First-principles data

| Formula | Space group | Functional | Result |
|---|---|---|---|
| Si3Ge5 | Amm2 | Tersoff (force field) | highest zone-centre vibration of the computed cell 481.4 cm⁻¹; energy of mixing from Si and Ge in the I4/mmm structure 7.498 meV/atom |
| Al5InP2As3Sb | Pmm2 | GFN1-xTB (tight binding) | highest zone-centre vibration of the computed cell 427.6 cm⁻¹; energy of mixing from In6P2As3Sb and Al6P2As3Sb in the Pmm2 structure -144.7 meV/atom |
| RbNaCdTeSe | Ama2 | SevenNet-0 (machine-learned potential) | highest zone-centre vibration of the computed cell 169.3 cm⁻¹; energy of mixing from RbNaCdTe2 and RbNaCdSe2 in the P2/m structure 2.476 meV/atom |
| Te2SeSO8 | Cm | SevenNet-0 (machine-learned potential) | highest zone-centre vibration of the computed cell 841.7 cm⁻¹ |
| Ni₂TiHfSi₂ | No. 115 | PBEsol | highest zone-centre vibration of the computed cell 377.1 cm⁻¹; energy of mixing from TiNiSi and HfNiSi in the F-43m structure 13.76 meV/atom |
| HgCdSn₄Se₂Te₄ | No. 5 | PET-OMat-S (machine-learned potential) | highest zone-centre vibration of the computed cell 125.5 cm⁻¹; energy of mixing from Sn2HgSeTe2 and Sn2CdSeTe2 in the Imm2 structure 1.717 meV/atom |
| AlSc₃As₄S₁₆ | No. 82 | r2SCAN+D3(BJ)-ATM | highest zone-centre vibration of the computed cell 470.5 cm⁻¹ |
| BiIn₄P₃ | No. 74 | PET-OMat-S (machine-learned potential) | highest zone-centre vibration of the computed cell 309.7 cm⁻¹; energy of mixing from InBi and InP in the P42/mnm structure 49.70 meV/atom |
| Ba6AlIn3O12 | Amm2 | MACE-MPA-0 (machine-learned potential) | highest zone-centre vibration of the computed cell 624.0 cm⁻¹ |
| ordered SnTe₀.₅Se₀.₅ | No. 123 | r²SCAN | highest zone-centre vibration of the computed cell 91.64 cm⁻¹ |
| SnCaSeS | No. 119 | PET-MAD-S 1.6+D3(BJ) (machine-learned potential) | highest zone-centre vibration of the computed cell 230.9 cm⁻¹; energy of mixing from CaSnS2 and CaSnSe2 in the P4/mmm structure 6.899 meV/atom |
| HgPb₃Sn₂Se₆ | No. 12 | PET-MAD-S 1.6 (machine-learned potential) | highest zone-centre vibration of the computed cell 146.3 cm⁻¹ |
| Ag₃ScAsPO₈ | No. 8 | PBEsol | highest zone-centre vibration of the computed cell 1039 cm⁻¹ |
| SnGe2N4 | Fd-3m | PBEsol | highest zone-centre vibration of the computed cell 820.2 cm⁻¹; energy of mixing from Ge3N4 and Sn3N4 in the Fd-3m structure 24.02 meV/atom; Poisson's ratio (Hill average) 0.254; Vickers hardness (empirical estimate) 18.66 GPa; longitudinal speed of sound in a polycrystal 7.379 km/s; transverse speed of sound in a polycrystal 4.239 km/s |
| ordered SiSe₀.₇₅S₀.₂₅ | No. 5 | vdW-DF2 | highest zone-centre vibration of the computed cell 485.2 cm⁻¹; energy of mixing from SiS and SiSe in the C2/m structure 1.624 meV/atom |
| Ni₄WMo₃V₈ | No. 139 | PET-OMat-S (machine-learned potential) | highest zone-centre vibration of the computed cell 296.6 cm⁻¹ |
| AgCuLa₂Ba₂O₈ | No. 38 | SevenNet-l3i5 (machine-learned potential) | highest zone-centre vibration of the computed cell 583.1 cm⁻¹; energy of mixing from BaLaCuO4 and BaLaAgO4 in the I4mm structure -14.64 meV/atom |
| AcOCl | No. 129 | r²SCAN | highest zone-centre vibration of the computed cell 492.9 cm⁻¹ |
| Ga₄InCd₃Zn₄ | No. 107 | PET-MAD-S 1.6 (machine-learned potential) | highest zone-centre vibration of the computed cell 203.9 cm⁻¹; energy of mixing from ZnInGa and ZnCdGa in the P4/nmm structure 2.915 meV/atom |
| La₄Po₃Te | No. 221 | PET-MAD-S 1.6 (machine-learned potential) | highest zone-centre vibration of the computed cell 126.1 cm⁻¹; energy of mixing from LaPo and LaTe in the Fm-3m structure 12.37 meV/atom |
| In₈Au₃Ag | No. 89 | r²SCAN | highest zone-centre vibration of the computed cell 151.8 cm⁻¹; energy of mixing from AgIn2 and AuIn2 in the I4/mcm structure -4.923 meV/atom |
| Sn₂Pb₄S₂Te₃Se | No. 38 | MACE-MPA-0 (machine-learned potential) | highest zone-centre vibration of the computed cell 205.5 cm⁻¹ |
| Cu₈USc₃Si₈ | No. 107 | PET-OMat-S (machine-learned potential) | highest zone-centre vibration of the computed cell 407.0 cm⁻¹; energy of mixing from UCu2Si2 and ScCu2Si2 in the P4/nmm structure 5.468 meV/atom |
| Cs2AlH3F2 | Amm2 | SevenNet-l3i5 (machine-learned potential) | highest zone-centre vibration of the computed cell 1437 cm⁻¹; energy of mixing from Cs2AlF5 and Cs2AlH5 in the P4/mmm structure 26.36 meV/atom |